Calculations on atomic Cl adsorbed on Mo(110), with half a layer of O in threefold hollows (2×1) (coverage 0.89 per nm²) with rev-vdW-DF2 yield a shortest bond from adsorbate Cl to surface Mo of 2.47 angstrom.
With rev-vdW-DF2, we obtain for SiMe3Cl adsorbed on bare β-Mo2N(001) (non-dissociative adsorption, θ = 0.69 nm⁻²) (remark: the surface is metastable, as it has a lower form; at best metastable, as a reacted form is lower in r2SCAN+rVV10) a shortest bond from adsorbate Cl to surface Mo of 2.65 angstrom.
With rev-vdW-DF2, we obtain for SiCl2I adsorbed on Si-terminated Mo3Si(110) a shortest Cl–Mo bond length between adsorbate and surface of 2.74 angstrom, a shortest Si–Mo bond length between adsorbate and surface of 2.45 angstrom, a d_min(Si_ads-Si_surf) of 2.91 angstrom, a shortest I–Mo bond length between adsorbate and surface of 3.00 angstrom, a d_max(Cl-Si) within the adsorbate of 2.23 angstrom and an intra-adsorbate Si–I bond length of 2.72 angstrom.